First-principles data

SnIr₂Y₆ (Immm, orthorhombic); DFT-r2SCAN; colour CIELAB (L*): 77; colour CIELAB (a*): -1; colour CIELAB (b*): 4; colour CIELAB (C*): 4
Ca2AgZn4Ge3 (P-4m2); DFT-r2SCAN; elastic constant (C11): 122 GPa; elastic constant (C12): 32.3 GPa; elastic constant (C13): 48.2 GPa; elastic constant (C33): 138 GPa; elastic constant (C44): 35.9 GPa; elastic constant (C66): 28.2 GPa
CuLaCsCl₆ (C2, monoclinic); r2SCAN+rVV10; nearest neighbours (Cu–Cl): 2.27 Å; nearest neighbours (La–Cl): 2.71 Å; nearest neighbours (Cs–Cl): 3.40 Å
ZnVSi2O6 (C2/c); r2SCAN+U; shear modulus: 60.2 GPa; Young's modulus: 152 GPa; Poisson ratio: 0.26; density: 3.99 g/cm³; hydrostatic bulk modulus: 97.8 GPa; universal anisotropy index: 0.95
LaAgCsCl₅ (C2/c, monoclinic); r2SCAN+rVV10; nearest neighbours (Ag–Cl): 2.59 Å; nearest neighbours (La–Cl): 2.77 Å; nearest neighbours (Cs–Cl): 3.39 Å
InY₅ (Cmmm, orthorhombic); DFT-r2SCAN; mean Bader charge (Y): 0.55 e; mean Bader charge (In): -2.29 e
lithium gadolinium tetraphosphate (LiGdP₄O₁₂) (C2/c, monoclinic); DFT-r2SCAN; elastic constant (C44): 24.0 GPa; elastic constant (C55): 35.0 GPa; elastic constant (C66): 38.4 GPa; elastic constant (C15): 11.5 GPa; elastic constant (C25): -2.0 GPa; elastic constant (C35): 14.6 GPa
Sc2Mg2Cu3 (R-3m); DFT-r2SCAN; width of hyperbolic range: 0.00 eV; mean interband ε2 from 800 to 2500 nm: 46
ordered Ta₀.₂₅Nb₀.₇₅Ir (Pmma, orthorhombic); DFT-r2SCAN; plasma frequency: 5.15 eV; rms Fermi velocity: 4.40 ×10⁵ m/s; resistivity times mean free path: 8.90 ×10⁻¹⁶ Ω m²; lowest plasma frequency: 4.48 eV; highest plasma frequency: 5.95 eV; resistivity times mean free path along best axis: 7.05 ×10⁻¹⁶ Ω m²
IrTiSrO₆ (P312, trigonal); DFT-HSE06; calculated least direct gap: 2.13 eV
BaGeTeO₆ (P312, trigonal); DFT-r2SCAN; elastic constant (C11): 233 GPa; elastic constant (C12): 99.7 GPa; elastic constant (C13): 53.9 GPa; elastic constant (C33): 133 GPa; elastic constant (C44): 38.4 GPa; elastic constant (C15): -18.6 GPa
RhNiTe₄ (C2/m, monoclinic); r2SCAN+rVV10; interband ε2 (0.5 eV): 54; interband ε2 (0.75 eV): 38; interband ε2 (1 eV): 33; interband ε2 (1.25 eV): 28; interband ε2 (1.5 eV): 28; interband ε2 (2 eV): 21